First-principles data

Q: What does r2SCAN+rVV10 give for a surface Ru atom (bonded to 9 Ru, and to O of the adsorbate; 1.2 Å below the adsorbate-free surface's top heavy atom) beside intact adsorbed BuOH on Ru(0001), with a quarter layer of O in hcp hollows (2×2) (coverage 0.99 per nm²)?
A: The shortest bond length Ru-Ru is 2.58 Å, the longest bond length Ru-Ru is 2.72 Å and the bond length Ru-O (to the adsorbate) is 2.24 Å.